Computed values

We ran r²SCAN on In_Zn in TiZnSiO5 (space group Cc) (on 1 of 4 sublattice sites) and found that its M_tot per cell is 1 μB and its maximum spin magnetic moment on a single atom is 0.502 μB. When neutral Li_i in Cs3H2F (space group P-3m1) (24-atom simulation cell) is calculated with LDA (remark: doubtful), the M_tot per cell is 0.191 μB and the maximum spin magnetic moment on a single atom is 0.003 μB.